First-principles data

Q: What does PBE+D3(BJ) give for the Ta$_\text{W}^{0}$ defect (site 1 of 2) in TaW$_{2}$MoSe$_{8}$ (Pmm2) (pure-element reservoirs, 24-atom supercell)?
A: The formation enthalpy is -0.67 eV.

Q: What does DFT (PBEsol) give for the Sb$_\text{Te}^{0}$ defect (site 3 of 6) in a sheet of BiSb$_{3}$Te$_{6}$ (pure-element reservoirs, 20-atom supercell)?
A: The formation enthalpy is 1.04 eV.

Q: What does AM05 give for the V$_\text{Ni}^{0}$ defect (16-fold site) in AuBe5-type ZrNi$_{5}$ (Zr-rich limit, 24-atom supercell) (remark: doubtful: it includes the strain energy of another functional's geometry)?
A: The formation enthalpy is 1.29 eV.

Task: estimate the MACE-MPA-0+D3(BJ) (machine-learned potential) result for the H$_\text{i}^{0}$ defect in MgCd$_{4}$ZnSe$_{6}$ (Pm) (pure-element reservoirs, 24-atom supercell).
Answer: formation enthalpy 1.24 eV

Task: estimate the LAK result for the V$_\text{Ni}^{0}$ defect (4-fold site) in dinickel phosphide (Ni$_{2}$P) (P$\bar{6}$2m) (Ni-rich limit, 27-atom supercell) (remark: doubtful: it includes the strain energy of another functional's geometry).
Answer: formation enthalpy 0.61 eV

Q: What does optB88-vdW give for the V$_\text{Si}^{0}$ defect (site 5 of 9) in GeSi$_{9}$ (P1) (Ge-rich limit, 30-atom supercell) (remark: doubtful: it includes the strain energy of another functional's geometry)?
A: The formation enthalpy is 3.16 eV.

Task: estimate the DFT (PBE) result for the V$_\text{Al}^{0}$ defect in a sheet of magnesium aluminium hydride (MgAl$_{2}$H$_{8}$) (pure-element reservoirs, 44-atom supercell) (remark: doubtful: it includes the strain energy of another functional's geometry).
Answer: formation enthalpy 6.34 eV

Q: What does SevenNet-0 (machine-learned potential) give for the Ta$_\text{i}^{0}$ defect in body-centered cubic elemental tantalum (pure-element reservoirs, 32-atom supercell)?
A: The formation enthalpy is 5.17 eV.